formula; system; functional; remark; result
the aqueous cleavage of the B-N bond of B(NH2)2-NHB(NH2)2 (a cluster model of boron nitride) by water; 3 further explicit waters, in pure water, associative path; LC-ωPBE-D3(BJ)/SMD//B3LYP-D4; "this method missed its lab check; in ωB97M-V/SMD it lies below a neighboring minimum, so is no barrier from that side"; "Gibbs free energy of the second transition state (H transfer) relative to the separated reactants at 25 °C 36.5 kJ mol⁻¹; G(TS3, H transfer) − G(isolated reactants) at 25 °C 33.4 kJ mol⁻¹"
Si-Si bond cleavage in Si(SiH3)(OH)2-SiH3 (a cluster model of silicon) by HF in aqueous solution; 6 further explicit waters, etchant at 1 mol/L, associative path; ωB97M-V/SMD//B3LYP-D4; "this method missed its lab check; no saddle was found, so a constrained structure stands in for it"; relative Gibbs energy of TS2 (Si-Si cleavage, 25 °C, separated reactants = 0) 62.9 kJ mol⁻¹
Ge-Si bond oxidation in an aqueous medium with HO2⁻ as the oxidant (SiGe represented by a GeH2F-SiH3 cluster); 3 further explicit waters, etchant at 1 mol/L, multistep oxidation; ωB97M-V/SMD//B3LYP-D4; "this method missed its lab check; the vibrations don't confirm a saddle"; Gibbs energy of the second transition state relative to the separated reactants (Si-O forms and Ge-O breaks, 25 °C) 17.5 kJ/mol
the aqueous cleavage of the Si-O bond of Si(CH3)F2-OSiH3 (a cluster model of a low-k organosilicate) by HF2⁻; 3 further explicit waters, etchant at 1 mol/L, associative path; r2SCAN-D4/SMD//B3LYP-D4; "this method missed its lab check; the vibrations don't confirm a saddle"; "Gibbs free energy of the second transition state (H transfer) relative to the separated reactants at 25 °C 35.4 kJ mol⁻¹; ΔG‡ for Si-O bond cleavage via TS3 measured from the separated reactants at 25 °C 46.1 kJ mol⁻¹"
Sn–O bond cleavage in Sn(OH)-OSnOH (a cluster model of SnO) by HCl in aqueous solution; 3 further explicit waters, etchant at 1 mol/L, its parts already together, a path on which the metal first binds the new group; ωB97M-V/SMD//B3LYP-D4; "this method missed its lab check; no saddle was found, so a constrained structure stands in for it; includes the metal's uptake of water; the metal may hold too few waters; forms with a further bridge, which can be much lower, were left out"; Gibbs free energy of TS2 (Sn–O bond cleavage) relative to the separated reactants at 25 °C -105.9 kJ mol⁻¹
aqueous cleavage of the Si-Si bond of Si(OH)2-Si on an edge of a ten-atom cage cut from silicon and capped with H, as on a (100) face (a cluster model of silicon) by acid hydrolysis with H3O⁺; 3 further explicit waters, etchant at 1 mol/L, direct path with no adduct; r2SCAN-D4/SMD//B3LYP-D4; "this method missed its lab check; in ωB97M-V/SMD it lies below a neighboring minimum, so is no barrier from that side; probably too high, as the hydronium must stay beside the bond"; G_rel of the 2nd TS (2 H transfers, T = 25 °C, zero at isolated reactants) 92.7 kJ mol⁻¹
splitting of TaO(OH)2-OTaO(OH)2 (model cluster for Ta2O5) at its Ta–O bond by the HF2⁻ anion together with the NH4⁺ cation in aqueous medium; 3 further explicit waters, etchant at 1 mol/L, its parts already together, a path on which the metal first binds the new group; r2SCAN-D4/SMD//B3LYP-D4; "this method missed its lab check; the vibrations don't confirm a saddle; includes the metal's uptake of water; the metal may hold too few waters; forms with a further bridge, which can be much lower, were left out"; ΔG of TS2 vs. separated reactants (Ta–F formation, 25 °C) -103.1 kJ mol⁻¹
Hf–O bond cleavage in Hf(OH)3-OHf(OH)3 (a cluster model of HfO2) by H3PO4 in aqueous solution; 4 further explicit waters, etchant at 1 mol/L, a path on which the metal first binds the new group; ωB97M-V/SMD//B3LYP-D4; "this method missed its lab check; in ωB97M-V/SMD it lies below a neighboring minimum, so is no barrier from that side; includes the metal's uptake of water; the metal may hold too few waters; forms with a further bridge, which can be much lower, were left out"; Gibbs free energy of the second transition state (H transfer) relative to the separated reactants at 25 °C -133.3 kJ mol⁻¹
H3PO4-promoted hydrolysis by water of the Si-O bond of a SiH(CH3)2-OSiH3 model cluster (silylated oxide or low-k film), aqueous; 3 further explicit waters, etchant at 1 mol/L, associative path; r2SCAN-D4/SMD//B3LYP-D4; "this method missed its lab check; in ωB97M-V/SMD it lies below a neighboring minimum, so is no barrier from that side"; Gibbs free energy ΔG at 25 °C of the second transition state, in which the Si–O bond breaks and H is transferred, referenced to infinitely separated reactants 90.0 kJ mol⁻¹
Si(OH)2F-OH + HF + H3PO4 in water, Si-O bond cleavage; 3 further explicit waters, etchant at 1 mol/L, its parts already together, associative path; ωB97M-V/C-PCM//B3LYP-D4; "this method missed its lab check; in ωB97M-V/SMD it lies below a neighboring minimum, so is no barrier from that side"; Gibbs free energy of the second transition state (H transfer) relative to the separated reactants at 25 °C 30.8 kJ mol⁻¹
aqueous-phase Si–Cl cleavage through H3PO4 attack on a Si(SiH3)3–Cl cluster representing silicon after halogen etching; 3 further explicit waters, etchant at 1 mol/L, associative path; LC-ωPBE-D3(BJ)/SMD//B3LYP-D4; "this method missed its lab check; no saddle was found, so a constrained structure stands in for it"; Gibbs free energy of TS2 (Si–Cl bond cleavage) relative to the separated reactants at 25 °C 53.0 kJ mol⁻¹
Si–O bond cleavage in SiF3-OSiH3 (a cluster model of SiO2) by HF in aqueous solution; no further explicit waters, etchant at 1 mol/L, associative path; PBE0-D3(BJ)/SMD//B3LYP-D4; "this method missed its lab check; no saddle was found, so a constrained structure stands in for it; in ωB97M-V/SMD it lies below a neighboring minimum, so is no barrier from that side"; Gibbs free energy of TS2 (Si–O bond cleavage) relative to the separated reactants at 25 °C 19.4 kJ mol⁻¹